Calculated properties

When the $\mathrm{Si_{Ga}}$-$\mathrm{Li_{Zn}}$ associate in indium gallium zinc oxide (InGaZnO$_{4}$) in No. 10 (Ga and Zn ordered in rows, charge 0, atom: O with 1 Si at 1.64 Å, 1 Ga at 1.95 Å and 1 Li at 2.19 Å, 1.6 Å from the defect) is calculated with r2SCAN ΔSCF (remark: such values missed their lab check), the O 1s core-level shift relative to the same site in the perfect crystal is 0.39 eV, the O 1s core-level binding energy shift relative to the average over O sites in the perfect crystal is 0.65 eV, the initial-state term of ΔE$_{B}$(O 1s) (defective minus perfect crystal, same site) is -0.08 eV and the final-state relaxation contribution to the O 1s BE shift from the perfect-lattice value at the same site is 0.47 eV.